## a shorted capacitor of polar (Pca21) Hf0.5Zr0.5O2 (001) between Ti-ended TiN(111) electrodes, 8 cation planes thick, ordered alloy, rock-salt TiN strained to fit the film, abrupt single-domain model, polarization counted from cubic fluorite, with Al in place of the metal of the electrode's first plane at its top interface
PBEsol with a finer k-mesh on r2SCAN+rVV10 geometries results
remark: not checked against measurements
areal energy difference ΔE/A (polarised up minus polarised down): 0.20 J m-2